Calculations on Ruddlesden-Popper Fe$_{2}$Sr$_{3}$O$_{7}$ with r²SCAN+U yield a modulus of rigidity of 81 GPa and a Young's modulus of 203 GPa. Calculations on a Sr$_{2}$PbAs$_{2}$O$_{8}$(10$\bar{1}$1) slab (R$\bar{3}$m) with DFT (r2SCAN) yield a surface energy per unit area of 0.6 J m-2.